Calculated properties

Within DD-PBE0 + transition-state theory with r2SCAN prefactors, interstitial H in amorphous In-Ga-Zn oxide (In:Ga:Zn = 1:4:1) (174-atom sample no. 6) (remark: a learned potential made the glass; the activation energy is too high, to judge by measurements) is found to have a base-10 logarithm of the defect diffusivity in cm²/s at 100 °C, Fermi energy at the conduction band edge, with trapping at charge -1 of -30.2, a base-10 logarithm of the defect diffusivity in cm²/s at 200 °C, Fermi energy at the conduction band edge, with trapping at charge -1 of -24.0, a base-10 logarithm of the defect diffusivity in cm²/s at 300 °C, Fermi energy at the conduction band edge, with trapping at charge -1 of -20.0 and a base-10 logarithm of the defect diffusivity in cm²/s at 400 °C, Fermi energy at the conduction band edge, with trapping at charge -1 of -17.2.
Within HISS + transition-state theory with r2SCAN prefactors, H interstitial in an amorphous In-Sn mixed oxide (In:Sn = 5:1 by moles of metal) (155-atom sample no. 6) (remark: a learned potential made the glass; the activation energy is too high, to judge by measurements on In-Ga-Zn oxides) is found to have a defect diffusivity at 100 °C in charge state +1, as log10(D in cm²/s) of -19.2, a defect diffusivity at 200 °C in charge state +1, as log10(D in cm²/s) of -15.4, a defect diffusivity at 300 °C in charge state +1, as log10(D in cm²/s) of -12.9 and a defect diffusivity at 400 °C in charge state +1, as log10(D in cm²/s) of -11.1.